Computed values

IrSn2 (Fm-3m), (111) surface, 14.7 Å film by PBEsol -> density of states N(E) averaged over approximately EF ± 0.2 eV 0.585 states/eV per atom
Ga2AlAs3 (Imm2), neutral Vac(Ga) center, 30-atom supercell, elemental reference states by PBE -> energy of formation 3.50 eV
cuprite Cu2O(111) slab, 9.8 Å thick by LDA+U -> electron affinity χ 4.59 eV [measured: Cu2O (Pn-3m): electron affinity = 3.1 eV (approximate value)]
wurtzite-derived MgGeN2(010) slab, 13.3 Å thick by PBE+D3 -> electron affinity χ 3.01 eV
SnSi2Ge3(100) slab (I-4m2), 8.1 Å thick hydrogen-passivated film by PBE0@PBE -> calculated min. direct gap 2.164 eV
galena (PbS) (Fm-3m), (001) surface, 8.8 Å film by PBEsol -> specific surface energy 0.31 J/m²
TiAl (P-6m2) by PBE -> V/N 16.7 A^3/atom
Co2GaAl (P4/mmm), (110) surface, 8.0 Å film by revPBE -> electron work function 4.74 eV
alpha-cristobalite GeO2(001) slab (P4_12_12), 7.2 Å thick by LDA -> electron affinity χ 6.06 eV
Zr2Fe(101) slab (I4/mcm), 4.2 Å thick by PBEsol -> electron work function 3.67 eV
Hf2Si3C5 (P3m1), neutral Vac(Si) center (site 3 of 3), 30-atom simulation cell by r²SCAN -> calculated widest DOS gap near the Fermi level EF 0.368 eV, calculated energy separation between the highest filled and lowest empty states 0.000 eV
BiSbSeTe2 (R3m), two-dimensional crystal, thickness 1 layer by PBE0@PBE -> calculated band gap 1.79 eV
ordered K0.5Na0.5H, slab cut parallel to the (110) plane, ≈10-Å-thick layer, film plane {100} in the underlying cubic frame, outermost K exchanged for Ag by HSE06@PBE -> calculated min. direct gap 3.514 eV
InN by PBE (remark: doubtful: it includes the strain energy of another functional's geometry) -> formation energy 0.11 eV atom⁻¹ [measured: formation enthalpy = -4.8 kcal/mol (298 K)]
CrTaN2(010) slab (Cm), 4.1 Å thick by r²SCAN (remark: not the ground state; doubtful: it includes the strain energy of another functional's geometry) -> specific surface energy 1.74 J/m²
Ti3MoN2(010) slab (Imm2), 8.3 Å thick by PBEsol -> electron work function 3.64 eV
Pd(001) slab, 3.9 Å thick by EAM (force field) -> specific surface energy 1.36 J/m² [measured: Pd (fcc, Fm-3m): mean surface energy = 2.1 J/m²]
ordered W0.5Mo0.5O3 (Pm), two-dimensional crystal, 2-layer stack by rVV10 (remark: doubtful) -> electron affinity χ 6.98 eV
rhombohedral BiFeO3 (R3c), neutral Bi-on-Fe antisite, 30-atom cell, from the pure elements by LDA (remark: doubtful: it includes the strain energy of another functional's geometry) -> energy of formation 1.82 eV
wurtzite MgO(10-10) slab (P6_3mc), 8.6 Å thick by PBE -> mean nearest-neighbour distance 1.930 Å, geometric slab thickness excluding atomic radii 6.539 Å, minimum atomic pair distance r_min 1.890 Å
Na2TaNbO6 (R3) by PBEsol (remark: doubtful) -> hole eff. mass (directional harmonic avg.) 4.233 m_e
perovskite KZnF3, Ga(Zn) center, x_Ga = 25% by PBE+U (remark: doubtful) -> total spin moment ms of the cell 0.406 Bohr magnetons, maximum site-projected spin moment 0.089 Bohr magnetons
HfSSe (Cm), sheet, 1 layer by PBE0@PBE -> ionization energy 6.54 eV
GeBi2Te4, two-dimensional crystal by LDA -> calculated widest DOS gap near the Fermi level EF 0.432 eV, calculated energy separation between the highest filled and lowest empty states 0.432 eV